Simulation summary

## Al4As3Sb (space group R3m)
PBEsol results
calculated smallest direct gap: 0.672 eV

## Cs4CrTe4 (space group I-42m)
PBEsol results
formation energy per atom: -0.72 eV/atom